First-principles data

Q: What does r2SCAN give for CuAlCr4Se8 [F-43m]?
A: The site-projected magnetic moment of Cu is -0.09 μB and the site-projected magnetic moment of Cr is 2.92 μB.

Task: estimate the r2SCAN result for CoMnS4 [P21/c].
Answer: site-projected magnetic moment of Co 1.11 μB and site-projected magnetic moment of Mn -1.21 μB

Task: estimate the r2SCAN+U result for Mo2O3F [Cmcm].
Answer: site-projected magnetic moment of F 0.04 μB

Q: What does r2SCAN+U give for Rb2NiPt2O6 [C2/m]?
A: The site-projected magnetic moment of Ni is 1.69 μB.

Q: What does r2SCAN+U give for La3VO6 [Cmc21]?
A: The site-projected magnetic moment of V is 1.44 μB.

Q: What does r2SCAN give for Li2EuGeO2S2 [C2]?
A: The site-projected magnetic moment of Eu is 6.72 μB.

Q: What does r2SCAN give for LaSc2Fe [P4/mmm]?
A: The site-projected magnetic moment of La is -0.10 μB, the site-projected magnetic moment of Sc is -0.37 μB and the site-projected magnetic moment of Fe is 2.28 μB.

Task: estimate the r2SCAN result for CsPuF5 [C2/c].
Answer: site-projected magnetic moment of Pu 3.45 μB

Q: What does r2SCAN give for Rb2CeCuF8 [P-1]?
A: The site-projected magnetic moment of Cu is 0.74 μB.

Task: estimate the r2SCAN result for MgCoPt2 [P4/mmm].
Answer: site-projected magnetic moment of Co 2.23 μB and site-projected magnetic moment of Pt 0.21 μB

Q: What does r2SCAN+U+rVV10 give for RbMnRuCl6 [P312]?
A: The site-projected magnetic moment of Mn is 4.47 μB and the site-projected magnetic moment of Ru is -0.72 μB.

Q: What does r2SCAN+rVV10 give for K2CeSnTe4 [P2/m]?
A: The site-projected magnetic moment of Ce is 0.86 μB.

Q: What does r2SCAN give for WCrNiIr [Pmmm]?
A: The site-projected magnetic moment of W is -0.40 μB, the site-projected magnetic moment of Cr is 1.69 μB, the site-projected magnetic moment of Ni is -0.20 μB and the site-projected magnetic moment of Ir is -0.05 μB.

Task: estimate the r2SCAN+rVV10 result for K2CePa2Se6 [C2/m].
Answer: site-projected magnetic moment of Ce 1.08 μB and site-projected magnetic moment of Pa 1.20 μB

Task: estimate the r2SCAN+U result for RaFeF6 [C2/m].
Answer: site-projected magnetic moment of Fe 3.27 μB

Task: estimate the r2SCAN+rVV10 result for Rb4Ce3NpS8 [R-3m].
Answer: site-projected magnetic moment of Ce 1.01 μB and site-projected magnetic moment of Np 3.64 μB

Task: estimate the r2SCAN result for MnCu8Zn6 [R-3].
Answer: site-projected magnetic moment of Mn 3.87 μB

Task: estimate the r2SCAN result for Ni2CoSb [P4/mmm].
Answer: site-projected magnetic moment of Ni 0.42 μB and site-projected magnetic moment of Co 1.34 μB

Task: estimate the r2SCAN result for Hf3RuIr2 [Cmmm].
Answer: site-projected magnetic moment of Ru 0.39 μB

Task: estimate the r2SCAN result for GdPdIn [P-62m].
Answer: site-projected magnetic moment of Gd 7.14 μB

Task: estimate the r2SCAN+rVV10 result for Cs3Ce3ThTe8 [R-3m].
Answer: site-projected magnetic moment of Ce 1.04 μB

Task: estimate the r2SCAN result for PuRh3C [Pm-3m].
Answer: site-projected magnetic moment of Pu 4.68 μB, site-projected magnetic moment of Rh -0.05 μB and site-projected magnetic moment of C 0.05 μB

Task: estimate the r2SCAN result for Mg2MoPt9 [P4/mmm].
Answer: site-projected magnetic moment of Mo 0.34 μB

Q: What does r2SCAN give for K3AgF6 [P2_1/c]?
A: The site-projected magnetic moment of Ag is 0.96 μB.

Task: estimate the r2SCAN result for KEu2F8 [C2/m].
Answer: site-projected magnetic moment of Eu 5.64 μB

Task: estimate the r2SCAN+rVV10 result for linarite (PbCu(SO4)(OH)2).
Answer: site-projected magnetic moment of Cu 0.69 μB
Experiment gives PbCu(SO4)(OH)2 (phase not stated) an ordered moment of 0.5 μB (single crystal, for Cu, 1.7 K, approximate; incommensurate helical structure, neutron diffraction).

Task: estimate the r2SCAN+U result for Ca3Mn2WO9 [P2_1/c].
Answer: site-projected magnetic moment of W 0.05 μB

Task: estimate the r2SCAN+U result for Tl2MgCr3F12 [R-3m].
Answer: site-projected magnetic moment of Cr 2.67 μB

Q: What does r2SCAN give for Y4In [I4/m]?
A: The site-projected magnetic moment of Y is 0.27 μB and the site-projected magnetic moment of In is -0.06 μB.

Task: estimate the r2SCAN+U result for Na3Ag3NiF8 [R-3m].
Answer: site-projected magnetic moment of Ni 1.74 μB

Task: estimate the r2SCAN result for Sr2AmOsO6 [P21/c].
Answer: site-projected magnetic moment of Am 5.11 μB and site-projected magnetic moment of Os -1.29 μB

Task: estimate the r2SCAN+U result for SrAg2NpCl8 [P-1].
Answer: site-projected magnetic moment of Np 2.88 μB